Task: estimate the r²SCAN result for Ca4BiAs (space group I4mm).
Answer: lowest optical phonon at the zone centre (negative if imaginary) 72.35 cm⁻¹

Task: estimate the HSE06@PBE result for orthorhombic Zr$_3$Ge$_3$N$_8$ (space group Imm2) (+2% strain applied along the [001] axis).
Answer: calculated smallest direct gap 2.148 eV